Simulation summary

Q: What does r²SCAN give for CaVGe$_3$ (P6$_3$/mmc)?
A: The near-Fermi-level density of states (DOS, window half-width ≈ 0.2 eV) is 0.380 states/eV per atom.

Task: estimate the HSE06 result for silicon on the arsenic site in Al$_2$PAs (P$\bar{6}$m2) (on 1 of 9 sublattice sites).
Answer: near-Fermi-level density of states (DOS, window half-width ≈ 0.4 eV) 0.172 states/eV per atom

Q: What does HSE12s give for indium on the ruthenium site (site 1 of 2) in 9R-barium ruthenium trioxide (R$\bar{3}$m) (on 1 of 6 sublattice sites)?
A: The near-Fermi-level density of states (DOS, window half-width ≈ 0.4 eV) is 0.301 states/eV per atom.

Task: estimate the PBEsol+DMFT result for a neutral cobalt monovacancy (next to 4 Al, 4 Co and 4 W) in TiWCo$_3$Al$_3$ (P$\bar{4}$m2) (cell size N$_{atoms}$ = 32).
Answer: largest local d moment surviving at long times in the paramagnet 0.591 μB and largest instantaneous d-shell moment m$_{inst}$ 1.661 μB

Task: estimate the SevenNet-l3i5 (machine-learned potential) result for Ga substituting for Hg (site 1 of 3) in CdHg6SeTe6 (Imm2) (1 in 12).
Answer: substitution energy E$_{sub}$ -0.32 eV

Task: estimate the HSE06 result for neutral osmium on the rubidium site in Rb$_2$OsF$_2$Cl$_4$ (C2/m) (36-atom supercell, referenced to the pure elements) (remark: doubtful: it includes the strain energy of another functional's geometry).
Answer: energy of formation 7.11 eV

Task: estimate the LDA result for a neutral nitrogen monovacancy (site 1 of 2) in Zr$_8$Ga$_4$CN$_3$ (P$\bar{3}$m1) (cell size N$_{atoms}$ = 48).
Answer: near-Fermi-level density of states (DOS, window half-width ≈ 0.4 eV) 0.426 states/eV per atom

Task: estimate the BEEF-vdW result for Mn$_4$C (Pm$\bar{3}$m).
Answer: volume 11.6 Å^3/atom

Q: What does GLLB-SC give for ZnCd$_2$Te$_3$ (Cmc2$_1$)?
A: The average electron effective mass is 0.09 m0.

Task: estimate the LDA result for Cd$_3$Zn$_5$Te$_8$ (P1).
Answer: calculated widest DOS gap near the Fermi level E$_F$ 0.716 eV and calculated energy gap between occupied and unoccupied states 0.716 eV

Q: What does PET-MAD-S 1.6 (machine-learned potential) give for the (001) surface of Al2MoO6 (P42/mnm) (8.6 Å film)?
A: The γ$_{surf}$ is 1.49 J/m2.

Q: What does HSE06 give for the neutral francium self-interstitial in Fr$_2$NbF$_6$ (P$\bar{3}$m1) (cell size N$_{atoms}$ = 27)?
A: The near-Fermi-level density of states (DOS, window half-width ≈ 0.4 eV) is 0.270 states/eV per atom.

Task: estimate the r²SCAN+SOC result for ScHfP$_2$ (R$\bar{3}$m).
Answer: near-Fermi-level density of states (DOS, window half-width ≈ 0.2 eV) 0.339 states/eV per atom and mean magnitude of the group velocity on the Fermi surface 7.085 10⁵ m/s

Q: What does HSE06 give for the (100) CsBeF$_3$ surface (P2$_1$2$_1$2$_1$) (4.8 Å thick film)?
A: The calculated band-gap energy is 8.29 eV.

Task: estimate the PBEsol result for a neutral Nb-on-Ta antisite (site 1 of 2) in Ta3NbW4 (Pmmm) (32-atom cell, from the pure elements).
Answer: energy of formation 0.11 eV

Q: What does MS0 give for tin on the germanium site in Ge$_2$As$_2$Te$_5$ (P$\bar{3}$m1) (on 1 of 8 sublattice sites)?
A: The calculated widest DOS gap near the Fermi level E$_F$ is 0.289 eV and the calculated energy gap between occupied and unoccupied states is 0.289 eV.

Q: What does HSE06 give for the (110) surface of chalcopyrite CuBSe2 (I-42d) (5.6 Å film)?
A: The ionisation energy is 6.01 eV.

Q: What does LDA give for the (110) TaFe surface (Pm$\bar{3}$m) (6.4 Å thick film)?
A: The near-Fermi-level density of states (DOS, window half-width ≈ 0.2 eV) is 0.729 states/eV per atom, the spin polarization near E$_F$ is 8.47 % and the maximum local spin moment is 0.315 μB.

Q: What does r²SCAN give for a 2D slab of Sr$_2$TeBr$_2$ (R$\bar{3}$m) (1-layer slab) (remark: doubtful: it includes the strain energy of another functional's geometry)?
A: The ΔE$_f$ is -2.31 eV/atom.

Q: What does HSE06 give for a neutral magnesium monovacancy in BaSrMg$_4$ (F$\bar{4}$3m) (24-atom supercell, referenced to the pure elements) (remark: doubtful: it includes the strain energy of another functional's geometry)?
A: The energy of formation is 0.94 eV.

Task: estimate the PBEsol result for the (0001) Ni$_3$AuSb$_8$ surface (R$\bar{3}$) (3.6 Å thick film).
Answer: γ$_{surf}$ 0.60 J/m2

Q: What does r²SCAN+SOC give for the (110) MnCo$_4$ surface (I4/m) (3.9 Å thick film)?
A: The near-Fermi-level density of states (DOS, window half-width ≈ 0.2 eV) is 0.703 states/eV per atom, the maximum local spin moment is 3.570 μB and the magnitude of the largest atomic orbital magnetic moment is 0.073 μB.

Q: What does LDA give for the (100) MoCr$_3$Rh$_4$ surface (I4/mmm) (7.5 Å thick film) (remark: not the ground state; doubtful)?
A: The near-Fermi-level density of states (DOS, window half-width ≈ 0.2 eV) is 1.268 states/eV per atom and the maximum local spin moment is 2.986 μB.

Task: estimate the r²SCAN+rVV10 result for a neutral Ni-on-Au antisite in Ni2AuSn2 (P3m1) (30-atom cell, from the pure elements).
Answer: energy of formation 0.11 eV

Q: What does HISS give for Ta10Nb2Ru3 (Cm)?
A: The calculated band-gap energy is 0.00 eV.

Task: estimate the PBEsol result for CuZnAs (F-43m).
Answer: bulk elastic modulus 104 GPa

Q: What does TM give for cadmium on the scandium site in discandium carbide (P$\bar{3}$m1) (on 1 of 18 sublattice sites) (remark: doubtful: it includes the strain energy of another functional's geometry)?
A: The substitution energy E$_{sub}$ is 1.38 eV.

Q: What does PBEsol give for MnAu$_4$Al$_2$ (I4/mmm)?
A: The near-Fermi-level density of states (DOS, window half-width ≈ 0.4 eV) is 0.434 states/eV per atom and the maximum local spin moment is 3.492 μB.

Task: estimate the PBEsol result for a 2D slab of CdSn$_2$O$_2$Br$_2$ (C2/m) (3-layer stack).
Answer: calculated band-gap energy 1.96 eV

Q: What does HSE06 give for a neutral hydrogen interstitial defect in MnZn$_2$O$_3$ (Cc) (36-atom supercell, referenced to the pure elements) (remark: doubtful: it includes the strain energy of another functional's geometry)?
A: The energy of formation is 1.64 eV.

Task: estimate the PET-OMat-S (machine-learned potential) result for a neutral Ge-on-Pt antisite (5-fold site) in Ba2Pt3CuGe4 (P-4m2) (30-atom cell, from the pure elements).
Answer: energy of formation 0.84 eV

Task: estimate the HSE06 result for the (010) surface of NaAlSe2 (C2/c) (8.8 Å film).
Answer: avg. NN distance r$_{NN}$ 2.544 Å, film thickness measured between the outermost atomic centers 7.138 Å and closest atom–atom distance 2.393 Å